Calculated properties

## amorphous phase of InGaZnO4 (3 K/ps quench), metal atom (of those within 4 Å) whose 1s level changes most at interstitial H (charge +1)
LAK ΔSCF on r2SCAN geometries results
remark: not checked against measurements; a learned potential made the glass; some sites include a lasting rearrangement of the glass
Ga 2p ΔBE spread (1σ over the 5 selected sites that are Ga): 0.26 eV
In 3d ΔBE spread (1σ over the 15 selected sites that are In): 0.24 eV